Computed values

Q: What does r2SCAN give for an In atom (bonded to 6 O; to 5 O without the defect; 2.91 Å from the defect) at interstitial H (charge -1; as a hydroxyl; nearest metals Zn at 2.1 Å, Ga at 2.4 Å, In at 2.5 Å, Zn at 2.6 Å and Zn at 2.7 Å) in amorphous InGaZnO4 (remark: not checked against measurements; a learned potential made the glass; metals trap two of the electrons, and in HSE06 such forms are almost never as stable as charge +1; includes a lasting rearrangement of the glass; without the cell's charged background, about 0.2 eV higher per unit of positive charge; with the core hole its sign may differ)?
A: The initial-state In 1s binding-energy shift (relative to its element's mean in the defect-free film) is 0.55 eV and the initial-state In 1s binding-energy shift (relative to the same atom without the defect) is 0.25 eV.